Simulation summary

According to r2SCAN, Rh5AgSn2 (Pbam) has a bulk modulus of 197 GPa.
At the r2SCAN level, Ni8GaAl (Amm2) shows a largest atomic moment of 0.54 μB, a magnetisation of 0.32 T, a size of the spin polarisation at Fermi level of 46 % and a lead of parallel spins over the best other order of 8 meV per magnetic atom.
At the r2SCAN level, Gd2RuO6 (P212121) shows an energy of formation of -2.53 eV/atom.
At the r2SCAN level, La2CoScO6(100) surface (P21/c) (spin-paired calculation) shows a surface energy of 1.49 J/m2.